{"compound": "a shorted capacitor of polar (Pca21) Hf0.5Zr0.5O2 (001) between Rh(001) electrodes", "system": "8 cation planes thick, ordered alloy, fcc Rh strained to fit the film, abrupt single-domain model, polarization counted from cubic fluorite", "method": "PBEsol in Quantum ESPRESSO on r²SCAN+rVV10 geometries", "remark": "the same calculation in HSE06 missed its lab check; the electrode is strained by up to 6.2%; an electrode reconstructed", "n-type Schottky barrier with polarisation pointing away from the interface [eV]": 1.87, "n-type SBH (polarization into the interface) [eV]": 2.53, "E_F − E_V at the interface that the polarisation points away from [eV]": 2.18, "hole Schottky barrier height with polarization pointing toward the interface [eV]": 1.52}
{"compound": "short-circuited Mo(110)/wurtzite Al0.67Sc0.33N(0001)/Mo(110) capacitor", "system": "8 cation planes thick, ordered alloy with zigzag chains of the rarer cation, bcc Mo strained to fit the film, abrupt single-domain model, with 1/3 N added for each outermost cation at its top interface, polarized toward the top interface", "method": "TASK on r²SCAN+rVV10 geometries", "remark": "the same calculation in HSE06 missed its lab check", "n-type Schottky barrier with polarisation pointing away from the interface [eV]": 1.38, "n-type SBH (polarization into the interface) [eV]": 1.94, "E_F − E_V at the interface that the polarisation points away from [eV]": 2.62, "hole Schottky barrier height with polarization pointing toward the interface [eV]": 2.05}
{"compound": "a shorted capacitor of tetragonal (P4mm) PbTiO3 (001) between Cr(001) electrodes", "system": "16 cation planes thick, ending in TiO2 below and PbO above, bcc Cr strained to fit the film, abrupt single-domain model, polarized away from the top interface", "method": "HSE06 band edges on the r²SCAN+rVV10 line-up", "remark": "this method missed its lab check; sensitive to the k-mesh; carriers spilled into the film in r2SCAN+rVV10, so barriers and fields reflect a pinned band edge, not the interface", "n-type Schottky barrier with polarisation pointing away from the interface [eV]": 0.37, "n-type SBH (polarization into the interface) [eV]": 0.30, "E_F − E_V at the interface that the polarisation points away from [eV]": 2.55, "hole Schottky barrier height with polarization pointing toward the interface [eV]": 2.62}
{"compound": "a shorted capacitor of polar (Pca21) Hf0.5Zr0.5O2 (001) between Ti-ended TiN(111) electrodes", "system": "8 cation planes thick, ordered alloy, rock-salt TiN strained to fit the film, abrupt single-domain model, polarization counted from cubic fluorite, with Nb in place of all the outermost cations and 1/2 O added for each outermost cation at its top interface, polarized away from the top interface", "method": "TASK on r²SCAN+rVV10 geometries", "remark": "the same calculation in HSE06 missed its lab check; the film became distorted at an interface", "n-type Schottky barrier with polarisation pointing away from the interface [eV]": 1.92, "n-type SBH (polarization into the interface) [eV]": 0.49, "E_F − E_V at the interface that the polarisation points away from [eV]": 3.39, "hole Schottky barrier height with polarization pointing toward the interface [eV]": 4.81}
{"compound": "a shorted capacitor of wurtzite ZnO (0001) between Mo(110) electrodes", "system": "8 cation planes thick, bcc Mo strained to fit the film, single domain", "method": "r²SCAN+rVV10", "remark": "the same calculation in HSE06 missed its lab check; an interface reacted; carriers spilled into the film in r2SCAN+rVV10, so barriers and fields reflect a pinned band edge, not the interface", "n-type Schottky barrier with polarisation pointing away from the interface [eV]": -0.72, "n-type SBH (polarization into the interface) [eV]": -0.61, "E_F − E_V at the interface that the polarisation points away from [eV]": 1.90, "hole Schottky barrier height with polarization pointing toward the interface [eV]": 1.79}
{"compound": "a shorted capacitor of wurtzite Zn0.67Mg0.33O (0001) between Cu(111) electrodes", "system": "8 cation planes thick, ordered alloy with zigzag chains of the rarer cation, fcc Cu strained to fit the film, abrupt single-domain model", "method": "PBEsol with a finer k-mesh on r²SCAN+rVV10 geometries", "remark": "the same calculation in HSE06 missed its lab check; a band edge is near the Fermi level in r2SCAN+rVV10, so carriers may spill into the film", "n-type Schottky barrier with polarisation pointing away from the interface [eV]": 0.00, "n-type SBH (polarization into the interface) [eV]": 0.22, "E_F − E_V at the interface that the polarisation points away from [eV]": 1.62, "hole Schottky barrier height with polarization pointing toward the interface [eV]": 1.39}
{"compound": "short-circuited RuAl(110)/Hf0.5Zr0.5O2(001)/RuAl(110) capacitor with a ferroelectric Pca2_1 film", "system": "8 cation monolayers, ordered alloy, CsCl-type RuAl adapted to the film's in-plane lattice, sharp single-domain model, polarization taken relative to cubic fluorite, top interface with 1/2 additional H per outermost cation, polarization pointing from the bottom interface toward the top", "method": "r²SCAN+rVV10", "remark": "the same calculation in HSE06 missed its lab check", "n-type Schottky barrier with polarisation pointing away from the interface [eV]": 1.64, "n-type SBH (polarization into the interface) [eV]": 1.90, "E_F − E_V at the interface that the polarisation points away from [eV]": 2.97, "hole Schottky barrier height with polarization pointing toward the interface [eV]": 2.71}
{"compound": "a shorted capacitor of polar (Pca21) Hf0.5Zr0.5O2 (111) between Ru(0001) electrodes", "system": "6 cation planes thick, ordered alloy, hcp Ru strained to fit the film, abrupt single-domain model, polarization counted from cubic fluorite, with Pt in place of the metal of the electrode's first plane at its top interface, polarized toward the top interface", "method": "r²SCAN+rVV10", "remark": "the same calculation in HSE06 missed its lab check", "n-type Schottky barrier with polarisation pointing away from the interface [eV]": 1.83, "n-type SBH (polarization into the interface) [eV]": 2.11, "E_F − E_V at the interface that the polarisation points away from [eV]": 2.76, "hole Schottky barrier height with polarization pointing toward the interface [eV]": 2.49}
{"compound": "Ir(111)/Pca2_1-Hf0.5Zr0.5O2(111)/Ir(111) junction in short circuit", "system": "6 cation planes thick, ordered alloy, fcc Ir strained to fit the film, abrupt single-domain model, polarization counted from cubic fluorite, with 1 O added for each outermost cation at its top interface, polarized away from the top interface", "method": "TASK on r²SCAN+rVV10 geometries", "remark": "the same calculation in HSE06 missed its lab check", "n-type Schottky barrier with polarisation pointing away from the interface [eV]": 3.91, "n-type SBH (polarization into the interface) [eV]": 2.79, "E_F − E_V at the interface that the polarisation points away from [eV]": 1.34, "hole Schottky barrier height with polarization pointing toward the interface [eV]": 2.46}
{"compound": "short-circuited Pt(111)/wurtzite Al0.67Sc0.33N(0001)/Pt(111) capacitor", "system": "8 cation planes thick, ordered alloy with zigzag chains of the rarer cation, fcc Pt strained to fit the film, single domain, with 1/3 F added for each outermost cation at its top interface, polarized toward the top interface", "method": "PBEsol with a finer k-mesh on r²SCAN+rVV10 geometries", "remark": "the same calculation in HSE06 missed its lab check", "n-type Schottky barrier with polarisation pointing away from the interface [eV]": 1.43, "n-type SBH (polarization into the interface) [eV]": 0.71, "E_F − E_V at the interface that the polarisation points away from [eV]": 1.16, "hole Schottky barrier height with polarization pointing toward the interface [eV]": 1.88}
{"compound": "shorted capacitor of wurtzite Al0.67Sc0.33N (0001) on Mo(110) and under Ru(0001)", "system": "8 cation planes thick, ordered alloy with zigzag chains of the rarer cation, bcc Mo and hcp Ru strained to fit the film, abrupt single-domain model, polarized away from the top interface", "method": "r²SCAN+rVV10", "remark": "the same calculation in HSE06 missed its lab check", "n-type Schottky barrier with polarisation pointing away from the interface [eV]": 1.57, "n-type SBH (polarization into the interface) [eV]": 1.36, "E_F − E_V at the interface that the polarisation points away from [eV]": 1.69, "hole Schottky barrier height with polarization pointing toward the interface [eV]": 1.90}
{"compound": "a shorted capacitor of polar (Pca21) Hf0.5Zr0.5O2 (001) between O-ended RuO2(100) electrodes", "system": "8 cation planes thick, ordered alloy, rutile RuO2 strained to fit the film, abrupt single-domain model, polarization counted from cubic fluorite, with 1/2 O removed for each outermost cation at its top interface, polarized away from the top interface", "method": "r²SCAN+rVV10", "remark": "the same calculation in HSE06 missed its lab check; sensitive to spin", "n-type Schottky barrier with polarisation pointing away from the interface [eV]": 2.17, "n-type SBH (polarization into the interface) [eV]": 1.80, "E_F − E_V at the interface that the polarisation points away from [eV]": 2.42, "hole Schottky barrier height with polarization pointing toward the interface [eV]": 2.79}